{"compound": "Ag1 Mg1 Te3 Y1", "space_group": "R3m", "system": "temperature: 300", "method": "Boltzmann equation in r²SCAN", "mean κ_lat at T = 300 K obtained by solving the phonon Boltzmann equation with r2SCAN force constants [W/mK]": 1.33, "smallest eigenvalue of the κ_L tensor at 300 K (r2SCAN-BTE) [W/mK]": 0.97, "lattice thermal conductivity anisotropy ratio κ_max/κ_min at 300 K (BTE, r2SCAN)": 1.56, "mean relative spectral width of the phonon modes at 300 K from Boltzmann transport theory at the r²SCAN level [%]": 6.51, "r2SCAN BTE coherent share of κ_lat at 300 K [%]": 8.54}
{"compound": "RhGa6", "space_group": "Ccce", "system": "(100) surface", "method": "r²SCAN", "electron work function [eV]": 4.53}
{"compound": "Ge9 N10 O3", "space_group": "P2₁/m", "method": "r²SCAN", "r2SCAN-BTE κ_l ∥ a at 300 K [W/mK]": 5.49, "lattice thermal conductivity along the b axis at 300 K (BTE, r2SCAN) [W/mK]": 42.62, "lattice thermal conductivity along the c axis at 300 K (BTE, r2SCAN) [W/mK]": 10.69, "cutoff MFP giving half of the total lattice thermal conductivity at 300 K by the BTE with the r2SCAN meta-GGA [nm]": 51.2, "isotopically pure average lattice thermal conductivity at 300 K (r2SCAN, BTE) [W/mK]": 20.78, "four-phonon (4ph) share of scattering among the phonons responsible for heat transport at 300 K from the Peierls–Boltzmann equation in r2SCAN [%]": 8.5}
{"compound": "LiAlO₂ (lithium aluminum oxide)", "space_group": "Pna2₁", "method": "r²SCAN", "high-frequency dielectric constant ε_∞ (r2SCAN)": 2.66}
{"compound": "H2 Hf3 N1", "space_group": "R3̄m", "method": "PBEsol", "bulk modulus [GPa]": 178}
{"compound": "BaPtSi3", "space_group": "I4mm", "method": "r²SCAN", "heat of formation [eV per atom]": -0.64}
{"compound": "ordered Sn₀.₅Ge₀.₅Se", "space_group": "R3m", "method": "r²SCAN+rVV10", "bulk modulus [GPa]": 31}
{"compound": "B2 Cr1 O6 Sc1", "space_group": "R3̄", "system": "(101̄4) face", "method": "r²SCAN+U", "ionization energy [eV]": 6.56}